formula  space group  system  theory  remark  result
Ca4Mg4Fe3H22  P-43m  hole carriers  HSE06 + spin-orbit coupling  The holes are so heavy that they may hop rather than move in bands, which the calculation assumes  Seebeck coefficient at 600 K and a carrier concentration of 1e+18 cm⁻³ 904 μV K⁻¹; Seebeck coefficient at 600 K and a carrier concentration of 1e+19 cm⁻³ 705 μV K⁻¹; Seebeck coefficient at 600 K and a carrier concentration of 1e+20 cm⁻³ 507 μV K⁻¹; Seebeck coefficient at 600 K and a carrier concentration of 1e+21 cm⁻³ 310 μV K⁻¹
Y2MgFeC  P4/mmm  -  r2SCAN + spin-orbit coupling  -  μ_orb of Fe (spins ∥ c) 0.061 μ_B; orbital moment of Fe for a-axis magnetisation 0.030 μ_B
SiS2  P21/c  S and Si on each other's sites, charge: 0  r2SCAN+rVV10  ends as another defect, in which an exchanged atom lies far from the site that it was given  formation energy of a close antisite pair 4.78 eV
Bi7Nb3O18  P1  Cr on Nb's site, site 1a at 0.83 0.64 0.79, in the growth that favours it most  r2SCAN with HSE06 band edges  -  formation energy with the Fermi level at midgap 0.87 eV